{"compound": "SrCuSb", "space_group": "P63/mmc", "system": "neutral Cu vacancy, 24-atom cell", "method": "PBE+D3(BJ)", "remark": "doubtful", "density of states within about 0.4 eV of the Fermi level [states/eV per atom]": 0.149}